DFT results

At the PET-OMat-S (machine-learned potential) level, a neutral N vacancy (site 4 of 4) in α-Si3N4 (P31c) (28-atom cell, N-rich) shows a formation energy of 4.89 eV.